Simulation summary

crystal; space group; system; functional; remark; result
C36 Laves phase TiCr2; -; cell and coordinates from the r²SCAN meta-GGA; LAK + Boltzmann transport with a constant mean free path; "the same calculation in r2SCAN missed its lab check; the mean Hall coefficient's sign depends on the scattering that is assumed"; "ordinary low-field Hall coefficient RH for B ∥ a at 295 K (negative for electrons) -2.54 ×10⁻¹⁰ m³/C; low-field ordinary Hall coefficient RH at 295 K for B ∥ c 3.77 ×10⁻¹⁰ m³/C; 295 K ordinary Hall coeff. (low field, avg. over directions, − for electrons, + for holes) -0.435 ×10⁻¹⁰ m³/C"
orthorhombic Ta3B4; Immm; structure optimized with r2SCAN, axes chosen so that c > b > a; LAK + Boltzmann transport with a constant relaxation time; "the same calculation in r2SCAN missed its lab check on Hall coefficients for a constant mean free path; a component's sign depends on the scattering that is assumed"; "ordinary low-field Hall coefficient RH for B ∥ a at 295 K (negative for electrons) -3.15 ×10⁻¹⁰ m³/C; low-field ordinary Hall constant at 295 K for a field applied along the b direction (positive if hole-like) -0.350 ×10⁻¹⁰ m³/C; low-field ordinary Hall coefficient RH at 295 K for B ∥ c -1.74 ×10⁻¹⁰ m³/C; 295 K ordinary Hall coeff. (low field, avg. over directions, − for electrons, + for holes) -1.75 ×10⁻¹⁰ m³/C"
hexagonal Nb4AlC3; P63/mmc; cell and coordinates from the r²SCAN meta-GGA; r²SCAN + Boltzmann transport with a constant relaxation time; "this method missed its lab check on Hall coefficients for a constant mean free path; so anisotropic that a polycrystal's value can lie far from the mean"; "ordinary low-field Hall coefficient RH for B ∥ a at 295 K (negative for electrons) -7.90 ×10⁻¹⁰ m³/C; low-field ordinary Hall coefficient RH at 295 K for B ∥ c -3.82 ×10⁻¹⁰ m³/C; 295 K ordinary Hall coeff. (low field, avg. over directions, − for electrons, + for holes) -6.54 ×10⁻¹⁰ m³/C"
hexagonal Ba3Ga2Al3; P63/mmc; cell and coordinates from the r²SCAN meta-GGA; PBEsol + Boltzmann transport with a constant mean free path; "the same calculation in r2SCAN missed its lab check; a component's sign depends on the scattering that is assumed"; "ordinary low-field Hall coefficient RH for B ∥ a at 295 K (negative for electrons) 10.2 ×10⁻¹⁰ m³/C; low-field ordinary Hall coefficient RH at 295 K for B ∥ c 6.62 ×10⁻¹⁰ m³/C; 295 K ordinary Hall coeff. (low field, avg. over directions, − for electrons, + for holes) 9.00 ×10⁻¹⁰ m³/C"
hexagonal LaGaBi2; P6/mmm; cell and coordinates from the r²SCAN meta-GGA; r²SCAN + SOC + Boltzmann transport with a constant mean free path; "the same calculation in r2SCAN missed its lab check; without dispersion, so weakly bound layers or chains may lie too far apart; a component's sign depends on the scattering that is assumed; so anisotropic that a polycrystal's value can lie far from the mean"; "ordinary low-field Hall coefficient RH for B ∥ a at 295 K (negative for electrons) -9.99 ×10⁻¹⁰ m³/C; low-field ordinary Hall coefficient RH at 295 K for B ∥ c 26.6 ×10⁻¹⁰ m³/C; 295 K ordinary Hall coeff. (low field, avg. over directions, − for electrons, + for holes) 2.20 ×10⁻¹⁰ m³/C"
HfNiP; Pnma; r2SCAN structure, axes b < a < c; PBEsol + Boltzmann transport with a constant relaxation time; "the same calculation in r2SCAN missed its lab check on Hall coefficients for a constant mean free path; a component's sign depends on the scattering that is assumed"; "ordinary low-field Hall coefficient RH for B ∥ a at 295 K (negative for electrons) 1.66 ×10⁻¹⁰ m³/C; low-field ordinary Hall constant at 295 K for a field applied along the b direction (positive if hole-like) -0.689 ×10⁻¹⁰ m³/C; low-field ordinary Hall coefficient RH at 295 K for B ∥ c 4.32 ×10⁻¹⁰ m³/C; 295 K ordinary Hall coeff. (low field, avg. over directions, − for electrons, + for holes) 1.76 ×10⁻¹⁰ m³/C"
hexagonal Mg2Cu3Si; P63/mmc; cell and coordinates from the r²SCAN meta-GGA; r²SCAN + Boltzmann transport with a constant mean free path; "this method missed its lab check; so anisotropic that a polycrystal's value can lie far from the mean"; "ordinary low-field Hall coefficient RH for B ∥ a at 295 K (negative for electrons) 1.40 ×10⁻¹⁰ m³/C; low-field ordinary Hall coefficient RH at 295 K for B ∥ c 1.37 ×10⁻¹⁰ m³/C; 295 K ordinary Hall coeff. (low field, avg. over directions, − for electrons, + for holes) 1.39 ×10⁻¹⁰ m³/C"
Rh3InPbS2; R-3m; r2SCAN structure; r²SCAN + Boltzmann transport with a constant relaxation time; "this method missed its lab check on Hall coefficients for a constant mean free path; a component's sign depends on the scattering that is assumed; so anisotropic that a polycrystal's value can lie far from the mean"; "ordinary low-field Hall coefficient RH for B ∥ a at 295 K (negative for electrons) 39.5 ×10⁻¹⁰ m³/C; low-field ordinary Hall coefficient RH at 295 K for B ∥ c 16.6 ×10⁻¹⁰ m³/C; 295 K ordinary Hall coeff. (low field, avg. over directions, − for electrons, + for holes) 31.9 ×10⁻¹⁰ m³/C"
TiFe; Pm-3m; -; r²SCAN + Boltzmann transport with electron-phonon scattering; this method missed its lab check on Hall coefficients for a constant mean free path; "low-field ordinary Hall constant at 295 K (positive if hole-like) 13.6 ×10⁻¹⁰ m³/C; μ_Hall (T = 295 K, e-ph scattering only) 200 cm² V⁻¹ s⁻¹"
rhombohedral Ta2Be17; R-3m; cell and coordinates from the r²SCAN meta-GGA; PBEsol + Boltzmann transport with a constant mean free path; the same calculation in r2SCAN missed its lab check; "ordinary low-field Hall coefficient RH for B ∥ a at 295 K (negative for electrons) 4.07 ×10⁻¹⁰ m³/C; low-field ordinary Hall coefficient RH at 295 K for B ∥ c 0.716 ×10⁻¹⁰ m³/C; 295 K ordinary Hall coeff. (low field, avg. over directions, − for electrons, + for holes) 2.95 ×10⁻¹⁰ m³/C"
orthorhombic ZrNbP; Pnma; r2SCAN-optimized geometry with lattice parameters b < a < c; HSE06 + Boltzmann transport with a constant mean free path; the same calculation in r2SCAN missed its lab check; "ordinary low-field Hall coefficient RH for B ∥ a at 295 K (negative for electrons) -4.51 ×10⁻¹⁰ m³/C; low-field ordinary Hall constant at 295 K for a field applied along the b direction (positive if hole-like) -1.17 ×10⁻¹⁰ m³/C; low-field ordinary Hall coefficient RH at 295 K for B ∥ c -5.62 ×10⁻¹⁰ m³/C; 295 K ordinary Hall coeff. (low field, avg. over directions, − for electrons, + for holes) -3.77 ×10⁻¹⁰ m³/C"
orthorhombic IrGe; Pnma; r2SCAN-optimized geometry with lattice parameters b < a < c; r²SCAN + Boltzmann transport with a constant mean free path; "this method missed its lab check; so anisotropic that a polycrystal's value can lie far from the mean"; "ordinary low-field Hall coefficient RH for B ∥ a at 295 K (negative for electrons) 1.36 ×10⁻¹⁰ m³/C; low-field ordinary Hall constant at 295 K for a field applied along the b direction (positive if hole-like) 1.13 ×10⁻¹⁰ m³/C; low-field ordinary Hall coefficient RH at 295 K for B ∥ c 2.15 ×10⁻¹⁰ m³/C; 295 K ordinary Hall coeff. (low field, avg. over directions, − for electrons, + for holes) 1.55 ×10⁻¹⁰ m³/C"
LaPt2B2C; I4/mmm; r2SCAN structure; HSE06 + Boltzmann transport with a constant mean free path; the same calculation in r2SCAN missed its lab check; "ordinary low-field Hall coefficient RH for B ∥ a at 295 K (negative for electrons) -1.96 ×10⁻¹⁰ m³/C; low-field ordinary Hall coefficient RH at 295 K for B ∥ c -3.19 ×10⁻¹⁰ m³/C; 295 K ordinary Hall coeff. (low field, avg. over directions, − for electrons, + for holes) -2.37 ×10⁻¹⁰ m³/C"
orthorhombic MgOs3B4; Cmcm; at the r2SCAN equilibrium geometry, lattice constants ordered a < c < b; PBEsol + Boltzmann transport with a constant relaxation time; "the same calculation in r2SCAN missed its lab check on Hall coefficients for a constant mean free path; so anisotropic that a polycrystal's value can lie far from the mean"; "ordinary low-field Hall coefficient RH for B ∥ a at 295 K (negative for electrons) -3.60 ×10⁻¹⁰ m³/C; low-field ordinary Hall constant at 295 K for a field applied along the b direction (positive if hole-like) 1.89 ×10⁻¹⁰ m³/C; low-field ordinary Hall coefficient RH at 295 K for B ∥ c -3.17 ×10⁻¹⁰ m³/C; 295 K ordinary Hall coeff. (low field, avg. over directions, − for electrons, + for holes) -1.63 ×10⁻¹⁰ m³/C"
orthorhombic Hf2Ni3Si4; Cmce; at the r2SCAN equilibrium geometry, lattice constants ordered a < c < b; LAK + Boltzmann transport with a constant relaxation time; "the same calculation in r2SCAN missed its lab check on Hall coefficients for a constant mean free path; a component's sign depends on the scattering that is assumed; so anisotropic that a polycrystal's value can lie far from the mean"; "ordinary low-field Hall coefficient RH for B ∥ a at 295 K (negative for electrons) 14.8 ×10⁻¹⁰ m³/C; low-field ordinary Hall constant at 295 K for a field applied along the b direction (positive if hole-like) 3.20 ×10⁻¹⁰ m³/C; low-field ordinary Hall coefficient RH at 295 K for B ∥ c 1.46 ×10⁻¹⁰ m³/C; 295 K ordinary Hall coeff. (low field, avg. over directions, − for electrons, + for holes) 6.47 ×10⁻¹⁰ m³/C"
orthorhombic W3NiB3; Cmcm; structure optimized with r2SCAN, axes chosen so that c > b > a; r²SCAN + SOC + Boltzmann transport with a constant relaxation time; the same calculation in r2SCAN missed its lab check on Hall coefficients for a constant mean free path; "ordinary low-field Hall coefficient RH for B ∥ a at 295 K (negative for electrons) -3.57 ×10⁻¹⁰ m³/C; low-field ordinary Hall constant at 295 K for a field applied along the b direction (positive if hole-like) -1.33 ×10⁻¹⁰ m³/C; low-field ordinary Hall coefficient RH at 295 K for B ∥ c -4.45 ×10⁻¹⁰ m³/C; 295 K ordinary Hall coeff. (low field, avg. over directions, − for electrons, + for holes) -3.12 ×10⁻¹⁰ m³/C"
antiperovskite Y3TlC; -; cell and coordinates from the r²SCAN meta-GGA; r²SCAN + Boltzmann transport with a constant mean free path; "this method missed its lab check; its Fermi surface is small, so slight doping could change this greatly"; low-field ordinary Hall constant at 295 K (positive if hole-like) -255 ×10⁻¹⁰ m³/C
hexagonal SrNi3Ge2; P63/mmc; cell and coordinates from the r²SCAN meta-GGA; r²SCAN + SOC + Boltzmann transport with a constant mean free path; "the same calculation in r2SCAN missed its lab check; so anisotropic that a polycrystal's value can lie far from the mean"; "ordinary low-field Hall coefficient RH for B ∥ a at 295 K (negative for electrons) 5.55 ×10⁻¹⁰ m³/C; low-field ordinary Hall coefficient RH at 295 K for B ∥ c 0.372 ×10⁻¹⁰ m³/C; 295 K ordinary Hall coeff. (low field, avg. over directions, − for electrons, + for holes) 3.82 ×10⁻¹⁰ m³/C"
tetragonal Zr9Pt11; I4/m; cell and coordinates from the r²SCAN meta-GGA; r²SCAN + Boltzmann transport with a constant mean free path; "this method missed its lab check; the mean Hall coefficient's sign depends on the scattering that is assumed; the bands' parts of the mean Hall coefficient nearly cancel, so unequal scattering could change even its sign"; "ordinary low-field Hall coefficient RH for B ∥ a at 295 K (negative for electrons) -0.627 ×10⁻¹⁰ m³/C; low-field ordinary Hall coefficient RH at 295 K for B ∥ c 1.31 ×10⁻¹⁰ m³/C; 295 K ordinary Hall coeff. (low field, avg. over directions, − for electrons, + for holes) 0.018 ×10⁻¹⁰ m³/C"
orthorhombic CaPtSn; Pnma; r2SCAN-optimized geometry with lattice parameters b < a < c; PBEsol + Boltzmann transport with a constant relaxation time; "the same calculation in r2SCAN missed its lab check on Hall coefficients for a constant mean free path; the mean Hall coefficient's sign depends on the scattering that is assumed"; "ordinary low-field Hall coefficient RH for B ∥ a at 295 K (negative for electrons) 4.59 ×10⁻¹⁰ m³/C; low-field ordinary Hall constant at 295 K for a field applied along the b direction (positive if hole-like) -3.15 ×10⁻¹⁰ m³/C; low-field ordinary Hall coefficient RH at 295 K for B ∥ c -0.502 ×10⁻¹⁰ m³/C; 295 K ordinary Hall coeff. (low field, avg. over directions, − for electrons, + for holes) 0.314 ×10⁻¹⁰ m³/C"
orthorhombic TiRuGe; Ima2; r²SCAN geometry, c < a < b setting; HSE06 + Boltzmann transport with a constant relaxation time; "the same calculation in r2SCAN missed its lab check on Hall coefficients for a constant mean free path; so anisotropic that a polycrystal's value can lie far from the mean"; "ordinary low-field Hall coefficient RH for B ∥ a at 295 K (negative for electrons) -7.00 ×10⁻¹⁰ m³/C; low-field ordinary Hall constant at 295 K for a field applied along the b direction (positive if hole-like) 10.3 ×10⁻¹⁰ m³/C; low-field ordinary Hall coefficient RH at 295 K for B ∥ c -6.76 ×10⁻¹⁰ m³/C; 295 K ordinary Hall coeff. (low field, avg. over directions, − for electrons, + for holes) -1.16 ×10⁻¹⁰ m³/C"
rhombohedral Sr2N; R-3m; -; r²SCAN + Boltzmann transport with electron-phonon scattering; "this method missed its lab check on Hall coefficients for a constant mean free path; without dispersion, so weakly bound layers or chains may lie too far apart; so anisotropic that a polycrystal's value can lie far from the mean"; "ordinary low-field Hall coefficient RH for B ∥ a at 295 K (negative for electrons) -8.27 ×10⁻¹⁰ m³/C; low-field ordinary Hall coefficient RH at 295 K for B ∥ c -5.74 ×10⁻¹⁰ m³/C; 295 K ordinary Hall coeff. (low field, avg. over directions, − for electrons, + for holes) -7.42 ×10⁻¹⁰ m³/C; Hall mobility μH limited by electron-phonon scattering (T = 295 K, from orientationally averaged quantities) 90 cm² V⁻¹ s⁻¹"
C15 ScIr2; Fd-3m; r2SCAN structure; HSE06 + Boltzmann transport with a constant relaxation time; "the same calculation in r2SCAN missed its lab check on Hall coefficients for a constant mean free path; the lattice has imaginary phonons at 295 K in one or more functionals; the mean Hall coefficient's sign depends on the scattering that is assumed"; low-field ordinary Hall constant at 295 K (positive if hole-like) -5.98 ×10⁻¹⁰ m³/C
rhombohedral Y2Rh3Ge; R-3m; cell and coordinates from the r²SCAN meta-GGA; r²SCAN + Boltzmann transport with a constant mean free path; "this method missed its lab check; the bands' parts of the mean Hall coefficient nearly cancel, so unequal scattering could change even its sign; so anisotropic that a polycrystal's value can lie far from the mean"; "ordinary low-field Hall coefficient RH for B ∥ a at 295 K (negative for electrons) -1.50 ×10⁻¹⁰ m³/C; low-field ordinary Hall coefficient RH at 295 K for B ∥ c 3.04 ×10⁻¹⁰ m³/C; 295 K ordinary Hall coeff. (low field, avg. over directions, − for electrons, + for holes) 0.015 ×10⁻¹⁰ m³/C"